According to r2SCAN+rVV10, PbTcI₆ in C2/m has an electron density of states mass of 6.4 m_e, an effective density of conduction states at 300 K of 4.1e+20 per cm³, a distance to the next conduction band of its spin of 0.00 eV, a hole mass of 1.1 m_e, a hole density of states mass of 1.6 m_e and an effective density of valence states at 300 K of 5.3e+19 per cm³.
At the r2SCAN level, Ni9Ga2Al in P4/mmm shows a permittivity at 633 nm (ε1) of -13 and a permittivity at 633 nm (ε2) of 24.
According to r2SCAN, Hf₃Ga₂Al₄ in C2/m has a formation energy of -0.41 eV/atom.
According to r2SCAN+rVV10, K₃Bi₅Cu₂S₁₀ in Pnnm has a gap slope with pressure of 45.4 meV/GPa, a calculated gap slope with log volume of -1.75 eV, a calculated least direct gap slope with log volume of -1.76 eV and a hydrostatic bulk modulus of 38.6 GPa.
According to r2SCAN, La2Cu2Sn3 in Cmcm has an absorption of a small sphere in water (400 to 700 nm) of 13 μm²/μm³ and an absorption of a small sphere in water (700 to 1350 nm) of 4.6 μm²/μm³.
At the r2SCAN level, D019 MgCd3 in P63/mmc shows an interband ε2 (0.5 eV) of 89, an interband ε2 (0.75 eV) of 99, an interband ε2 (1 eV) of 127, an interband ε2 (1.25 eV) of 75, an interband ε2 (1.5 eV) of 35 and an interband ε2 (2 eV) of 19.
At the r2SCAN+U level, NiSbF₅ in P-1 shows a distance to the next valence band of its spin of 0.04 eV.
According to r2SCAN+rVV10, KTlSiSe₃ in C2/m has an energy above hull of 0.0 meV/atom, a cohesive energy of 3.54 eV/atom, a density of 4.77 g/cm³ and a formation energy with spin-orbit coupling of -0.818 eV/atom.
At the r2SCAN level, Ta (tantalum) in P6₃/mmc shows a colour CIELAB (L*) of 82, a colour CIELAB (a*) of 0.00, a colour CIELAB (b*) of -1 and a colour CIELAB (C*) of 2.
At the r2SCAN level, Ba₃CaPt₂O₉ in P-3m1 shows a volume of 14.2 Å³/atom.
According to HSE06, NiAuSe2 in P21/m has a sizes of the largest moments within atomic spheres (Ni) of 1.16 μB.
According to r2SCAN shifted to the HSE06 gap, CaZrS₃ (calcium zirconium sulfide) in Pnma has a refractive index at 589 nm (along a) of 3.15, a refractive index at 589 nm (along b) of 3.04 and a refractive index at 589 nm (along c) of 3.14.
At the r2SCAN level, CaPa(PO₄)₂ in P-1 shows a volume of 11.8 Å³/atom.
According to HSE06, BaAg₂SeS in I4cm has a calculated band gap of 1.69 eV.
According to r2SCAN+U, V2O3F3 in C2 has a distance to the next valence band of its spin of 0.00 eV.
At the r2SCAN+rVV10 level, C₁₆H₁₅N₃O₂S in P-1 shows an electrons per atom (filled shells, C 2p) of 2.9, a band centre from the valence band top (filled shells, C 2p) of -4.13 eV, an electrons per atom (filled shells, H 1s) of 0.7, a band centre from the valence band top (filled shells, H 1s) of -5.07 eV, an electrons per atom (filled shells, O 2p) of 4.8 and a band centre from the valence band top (filled shells, O 2p) of -3.05 eV.
According to r2SCAN, CuAu₁₄Sb in Amm2 has an electrons per atom (filled shells, Cu 3d) of 9.8, a band centre from the Fermi level (filled shells, Cu 3d) of -2.44 eV, an electrons per atom (filled shells, Au 5d) of 9.8, a band centre from the Fermi level (filled shells, Au 5d) of -4.33 eV, an electrons per atom (filled shells, Sb 5s) of 1.8 and a band centre from the Fermi level (filled shells, Sb 5s) of -9.56 eV.
At the r2SCAN+rVV10 level, Cs₃Pu₃SbS₈ in R-3m shows a mean Bader basin volume (Cs) of 37.2 Å³, a mean Bader basin volume (Pu) of 20.2 Å³, a mean Bader basin volume (Sb) of 20.3 Å³ and a mean Bader basin volume (S) of 32.1 Å³.
At the r2SCAN level, Rh₂IrInB in P4/mmm shows an interband ε2 (3 eV) of 13 and an interband ε2 (5 eV) of 8.0.
At the r2SCAN level, La₂NiAg₃ in Pmm2 shows a states at the Fermi level of 0.75 per eV per atom.
At the r2SCAN level, GdRhSi in Pnma shows a log moment slope with log volume of 0.00 and a hydrostatic bulk modulus of 117 GPa.
According to r2SCAN+rVV10, Sn2As2Se5 in P-3m1 has a gap slope with pressure of -19.0 meV/GPa, a calculated gap slope with log volume of 0.76 eV, a calculated least direct gap slope with log volume of 0.85 eV and a hydrostatic bulk modulus of 40.2 GPa.
At the r2SCAN level, Ba₂RhAgGa in P4/nmm shows a colour CIELAB (L*) of 72, a colour CIELAB (a*) of -3, a colour CIELAB (b*) of 9 and a colour CIELAB (C*) of 9.
According to r2SCAN, Sc₅Sb in Cmmm has a field gradient Vzz (Sb) of 3.66 ×10²¹ V/m², a field gradient's asymmetry (Sb) of 0.06, a quadrupole coupling size (Sb) of 48.0 MHz and a highest NQR line (Sb) of 14.4 MHz.